Calculated properties

vacant Al site near the interface of SiO2 on both polar faces of Al0.25Ga0.75N, IF 1, metal-face (0001) Al0.25Ga0.75N against SiO2, depth 5.9 Å in Al0.25Ga0.75N, NN: 4 N | r²SCAN (remark: one site in one model; the defect moves or rebonds away from this site; includes a wider rearrangement of the stack; not converged with the cell's size; an unsure charge correction; the same calculation in HSE06 missed its lab check) | effective correlation energy U (charge +3) 0.85 eV
monoclinic HfO2, substitutional calcium on the hafnium site complexed with substitutional niobium on the hafnium site, net charge -1 e | r²SCAN | Bader charge of O (one atom 1.3 Å from the defect's centre) -1.22 e | Bader charge of O (one atom 1.4 Å from the defect's centre) -1.19 e | Bader charge of O (one atom 2.4 Å from the defect's centre) -1.24 e | Bader charge of O (one atom 2.6 Å from the defect's centre) -1.28 e | Bader charge of O (one atom 2.7 Å from the defect's centre) -1.34 e | Bader charge of O (one atom 2.8 Å from the defect's centre) -1.34 e
dissociation of aqueous [B(C6H5O2)(OH)2] into H⁺ and [B(C6H4O2)(OH)2]⁻, ligand, in any protonation state: catecholate | PBE0-D3(BJ)/SMD//B3LYP-D4 with 12 explicit outer waters (remark: the same calculation in ωB97M-V/SMD missed its lab check; the method's mean absolute error on like measurements is 2.2 log units) | pKa at 25 °C 0.0
zinc-blende GaSb (F-43m), gallium-site vacancy, net magnetization 1 μB (q = -2), 0 μB (q = -3) | r²SCAN (remark: depends on the cell's size; such barriers missed their lab check, and real ones can be far lower) | classical capture barrier from the configuration-coordinate curves (electron capture at charge -2) 0.00 eV | Marcus capture barrier (electron capture at charge -2) 0.00 eV | Marcus capture barrier (hole capture at charge -3) 0.61 eV
aqueous [La(C2H3O2)2(H2O)5]⁺, distorted capped square antiprismatic, singlet, ligand bound by 4 carboxyl O; ligand, in any protonation state: acetate | ωB97M-V/SMD//B3LYP-D4 with no outer waters | intrinsic atomic orbital charge on La 1.67 e | mean intrinsic atomic orbital charge per acetate ligand -0.68 e | mean intrinsic atomic orbital charge per water ligand 0.14 e | intrinsic atomic orbital charge on the most positive H 0.426 e
elementary step Zr(CH3)2(ads) + H(ads) → Zr(CH3)(ads) + CH4(ads) on Si-terminated ZrSi2(021) with axes c < a < b | rev-vdW-DF2 (remark: this method puts whole depositions too far uphill) | reaction energy (each species adsorbed separately) 0.09 eV
amorphous InGaZnO_x (In/Ga/Zn molar ratio 2/1/2), O atom (bonded to 1 In and 3 Zn at 1.93 to 2.21 Å), defect-free, melt-quenched sample 5 | r²SCAN (remark: such values missed their lab check; a learned potential made the glass) | quadrupole coupling C_Q of ¹⁷O 1.70 MHz | field-gradient asymmetry η 0.76
F absorbed interstitially just under the (100) surface of Cu, weakest-bound F at 5.1 atoms/nm² (3/cell), most stable site at 2.15–4.3 Å depth, others still adsorbed | RPBE on rescaled rev-vdW-DF2 geometries (remark: the same calculation in rev-vdW-DF2 missed its lab check on pure metals; metastable, as a structure with another adatom moved lies lower) | energy relative to F on the surface 2.81 eV
a-Al2O3 between two TaN(001) contacts, Al atom (bonded to 5 O at 1.76 to 2.12 Å; 5.0 Å into the amorphous Al2O3 from the electrode's outer plane) in a stack | r2SCAN ΔSCF (remark: atoms' shifts narrowly missed their lab check; one small model of the interface; the stack has a lower, rebuilt form; the shift's zero is unsure by a few tenths of an eV; the frozen core made Al's shifts 12% off in test molecules) | core-level Al 2p binding-energy shift (relative to the mean line 3 to 5.5 Å from the metal in the amorphous Al2O3) 0.32 eV
gaseous AsHBr, name: bromohydridoarsenic | G0W0@ωB97X-D3(BJ)//ωB97X-D3(BJ) (remark: not checked against measurements) | binding energy of occupied level 1 (counted from the highest, with levels of like energy grouped) 8.9 eV | binding energy of occupied level 2 (counted from the highest, with levels of like energy grouped) 10.4 eV | binding energy of occupied level 3 (counted from the highest, with levels of like energy grouped) 11.1 eV | binding energy of occupied level 4 (counted from the highest, with levels of like energy grouped) 11.8 eV | binding energy of occupied level 5 (counted from the highest, with levels of like energy grouped) 12.0 eV | binding energy of occupied level 6 (counted from the highest, with levels of like energy grouped) 13.2 eV
unfunctionalized RuO2(110), ordered monolayer of the sulfonic acid C6H6O3S (R-SO3H → RSO3* + H*, R = phenyl, H* on a surface anion), molecules packed at 2.55 per nm², 1 to a cell | rev-vdW-DF2 (remark: this kind of calculation missed its lab check; r2SCAN+rVV10's magnetism here may be an artefact; without spin, though the layer may be magnetic) | monolayer thickness (from the uncoated surface's top atom to the molecules', not counting H) 4.3 Å
amorphous Ga-Zn mixed oxide with a molar Ga-to-Zn ratio of 1:1, O atom (bonded to 1 Ga and 3 Zn at 1.90 to 2.22 Å), defect-free, melt-quenched sample 6 | r²SCAN (remark: such values missed their lab check; a learned potential made the glass) | quadrupole coupling C_Q of ¹⁷O -2.21 MHz | field-gradient asymmetry η 0.70
amorphous Ga-Zn mixed oxide with a molar Ga-to-Zn ratio of 1:2, Zn atom (bonded to 4 O; to 5 O without the defect; 3.34 Å from the defect) at interstitial H (charge -1; as H on metal; nearest metals Zn at 1.7 Å, Zn at 1.8 Å, Zn at 2.7 Å, Zn at 3.0 Å and Zn at 3.3 Å) | HSE06 on r2SCAN geometries (remark: such values missed their lab check; a learned potential made the glass; usually not the lowest form at this charge; includes a lasting rearrangement of the glass) | quadrupole coupling C_Q of ⁶⁷Zn 19.2 MHz
gas-phase DI process e⁻ + Cr(CO)5(NH3) → 2e⁻ + Cr(CO)4(NH3)⁺ + CO | PBE0-D3(BJ)//ωB97X-D3(BJ) (remark: not checked against measurements; the double hybrid and the other functionals disagree; a ground state's spin is unsure) | thermochemical threshold energy at 0 K 8.48 eV
Cl diffusion along the Σ11 (113)[1-10] symmetric tilt grain boundary in bcc Mo | GGA-PBEsol (remark: the same calculation in r2SCAN missed its lab check) | segregation energy from its most stable site in bulk Mo (negative if bound) -2.27 eV
diffusion of the pair of substitutional C and a vacancy on Si sites along the (101) twin boundary in MnP-type NiSi | GGA-PBEsol (remark: not checked against measurements) | migration barrier (along [010]) 0.84 eV | migration barrier (along [-101]) 1.57 eV | migration barrier in the easiest direction minus the bulk's -0.07 eV | migration barrier in the easiest direction minus the bulk's, plus the segregation energy -0.23 eV